First-principles data

DFT (r2SCAN) predicts that MnFe3PtNi3 in Cm, #8 (+3.6% shear, axes [010] and [001]) (remark: not the ground state; doubtful) has an energy relative to the unstrained cell of 3.727 meV/atom and a shear stress of 2.694 GPa.

MACE-MPA-0 (machine-learned potential) gives CrRhPd6 in P4/mmm, #123 ((110) biaxial strain, ε = -2%) an energy relative to the unstrained cell of 7.055 meV/atom and a mean in-plane stress, positive in tension of -3.950 GPa.

MACE-MPA-0 (machine-learned potential) predicts that 1T-palladium diselenide in P-3m1, #164 (uniaxial strain ε = +2.4% along [0001]) has an energy relative to the unstrained cell of 1.035 meV/atom and a uniaxial stress, positive in tension of 0.607 GPa.

DFT-PBEsol gives orthorhombic CsPbBr3 in Pnma (-2% uniaxial strain along [001]) an energy relative to the unstrained cell of 0.854 meV/atom and a uniaxial stress, positive in tension of -0.368 GPa.